According to N12, orthorhombic In2TlHg3Y3Mg3 (Imm2, orthorhombic) (+0.75% shear strain between [010] and [001]) has a D(E) averaged from about 0.4 eV below to about 0.4 eV above EF of 0.336 states/eV per atom.
At the DFT-PBEsol level, tetragonal Cr2MoNbN2 (P4mm, tetragonal) (-1.5% biaxial strain in the (001) plane) shows a theoretical E_gap of 0.00 eV.
At the optB88-vdW level, antiperovskite SnCa3O shows a B0 of 59 GPa.
At the rVV10 level, C3H6N8 (P-1) (at 0.5 GPa) (remark: without LO-TO splitting) shows a highest phonon wavenumber at q = 0 (without LO–TO splitting) of 3384 cm⁻¹.
According to PBEsol+DMFT, orthorhombic ordered Zr0.5Ti2.5N4 (Cmmm, orthorhombic) has a maximum long-time d-shell magnetic moment in the paramagnetic phase of 0.016 Bohr magnetons, a largest instantaneous d-shell magnetic moment of 1.334 Bohr magnetons and an effective mass enhancement of 1.050.
At the DFT-PBEsol level, stannite ZnCu2GeS4 (+3% uniaxial strain along [001], other dimensions held) (remark: doubtful: the gap is so narrow that the bands may be inverted) shows a harmonic average of the effective mass of holes over crystal directions of 0.203 m_0.
At the PET-OMat-S (machine-learned potential) level, PbCd3SeTe3 (Pmm2) (+1% biaxial strain in the (001) plane) shows an E_strain of 0.550 meV/atom and an average in-plane normal stress (+ tensile, − compressive) of 0.238 GPa.
According to DFT-HSE06, tetragonal InRh2Ta2 (I4/mmm, tetragonal) has a formation energy from the elements of -0.61 eV/atom.